Computed values

Task: estimate the harmonic transition-state theory on optB88-vdW//rev-vdW-DF2 result for MoO2Br2(a) → MoO2Br(a) + Br(a) on the Mo(321) surface with a preadsorbed bromine density of 6.3 atoms/nm² (1.11 nm² cell) (remark: the same calculation in rev-vdW-DF2 missed its lab check on clean surfaces' barriers; the saddle has no imaginary mode on a rigid slab; the layer rearranges into a higher form than its reference, and a lower one may exist; may be too fast, as any rise to the separated fragments isn't counted).
Answer: log10 of the reaction probability per collision from the gas (300 °C, if the layer doesn't block it) 0.0

Task: estimate the HISS result for H at an interstitial site in amorphous Ga-Zn oxide (Ga:Zn = 2:1 at. ratio) (168-atom sample no. 4, Fermi level at the conduction band minimum, against ½H2) (remark: a learned potential made the glass; not checked against measurements).
Answer: formation energy at the most stable site (charge +1) -0.33 eV